DFT results

PBEsol+DMFT predicts that ZnNi5 (space group P-62m) has a max. long-lived d moment (PM state) of 0.258 μB, a max. instantaneous d moment of 1.013 μB and a quasiparticle mass enhancement of 2.125. DD-r2SCANH gives C6H5FN2O2 (space group P21/c) a calculated bandgap energy of 5.41 eV. HSE06+D3 predicts that α-O (space group C2/m) (at 1.5 GPa) has a total magnetic moment per atom of 1.00 μB per atom. PBEsol gives Mn2Zr2CGe2 (space group I4/mmm) a G$_{VRH}$ of 105.6 GPa, a modulus of elasticity (Hill average) of 264.5 GPa, an elastic stiffness constant C$_{11}$ of 347.6 GPa, an elastic stiffness constant C$_{12}$ of 141.2 GPa, an elastic stiffness constant C$_{13}$ of 70.58 GPa and an elastic stiffness constant C$_{33}$ of 347.2 GPa. HSE06 predicts that the Ag-Cu-In compound AgCuIn$_2$ (space group P$\bar{6}$m2, #187) has a V/N of 19.7 Å³/atom. TM gives the Fe-Pt compound Fe$_5$Pt$_4$ (space group I4/mmm, #139) (FM) a calculated bandgap energy of 0.00 eV. SevenNet-l3i5 (machine-learned potential) predicts that ErAlH6 (space group R-3m) has a formation enthalpy of -0.24 eV/atom. PBEsol gives the Ti-Rh-Cu-Al compound Ti$_3$Rh$_2$Cu$_2$Al (space group Pmm2, #25) (+2.4% biaxial strain in (001), no Poisson relaxation) a DOS within ~0.2 eV of E$_F$ of 0.946 states/eV per atom and an average of the two in-plane principal stresses (tension taken as positive) of 6.074 GPa. PBEsol gives RuNiAl2 (space group P4/mmm) an elastic stiffness constant C$_{13}$ of 126.1 GPa, an elastic stiffness constant C$_{33}$ of 338.5 GPa, an elastic stiffness constant C$_{44}$ of 116.2 GPa, an isotropic Poisson ratio (VRH) of 0.262, a polycrystalline longitudinal sound velocity of 6.900 km s⁻¹ and an aggregate shear-wave velocity V$_S$ of 3.920 km s⁻¹. PBEsol gives potassium lithium chromium oxide (KLiCrO$_4$) (space group I$\bar{4}$, #82) ((001) in-plane biaxial strain of -1%) (remark: doubtful) a m$_e$* of 4.99 m_0. GLLB-SC gives ilmenite-type CaSnO$_3$ ([0001]–[1$\bar{1}$00] shear strain: +2.25%) a m$_e$* of 0.45 m_0. LDA gives the Ni-Cu-Sn compound Ni$_2$CuSn (space group P4/mmm, #123) a formation enthalpy of -0.16 eV/atom. As measured, FePd3 (Cu3Au type, Pm-3m) has a saturation moment per atom of 1 μB (approximate value). PBEsol predicts that L12 FePd$_3$ (antiferromagnetic order between adjacent (110) planes) has a total magnetic moment per atom of 0.00 μB per atom. r²SCAN predicts that Mg2Hg2SeTe3 (space group R3m) has a density ρ of 5.739 g/cc, a mean distance to the closest neighbouring atom of 2.731 Å, a cell length a of 4.555 Å, a unit-cell parameter c of 44.04 Å and an average Mg-site bond length (4 nearest neighbors) of 2.756 Å. PBEsol gives zirconium titanium platinum silicide (ZrTi$_2$PtSi$_4$) (space group Pm, #6) ((001) in-plane biaxial strain of +1.6%) a DOS within ~0.2 eV of E$_F$ of 0.616 states/eV per atom, an elastic strain energy of 4.209 meV/atom and an average of the two in-plane principal stresses (tension taken as positive) of 2.662 GPa. SevenNet-0 (machine-learned potential) predicts that the Ni-Ag-Cu compound NiAgCu$_6$ (space group P2/m, #10) has a G$_{VRH}$ of 36.22 GPa, a modulus of elasticity (Hill average) of 99.73 GPa, an isotropic Poisson ratio (VRH) of 0.377, a polycrystalline longitudinal sound velocity of 4.489 km s⁻¹, an aggregate shear-wave velocity V$_S$ of 1.997 km s⁻¹ and a Debye temperature from elastic constants of 288.9 K.